{"compound": "LiHf3N4 (lithium hafnium nitride)", "space_group": "Pm-3m, No. 221", "method": "r²SCAN", "signed spin polarisation of the current (majority +, minority −) [%]": 0.00, "smallest principal plasma frequency [eV]": 5.34, "highest Drude plasma frequency along any direction [eV]": 5.34, "bulk resistivity times mean free path, ρ_0λ [10⁻¹⁶ Ω m²]": 17.7, "ρ_0λ along the optimal transport axis [10⁻¹⁶ Ω m²]": 17.7, "ρ_0λ along the worst transport axis [10⁻¹⁶ Ω m²]": 17.7}
{"compound": "B82-Zr2Al", "method": "GGA-PBEsol", "average volume per atom [Å³/atom]": 20.0}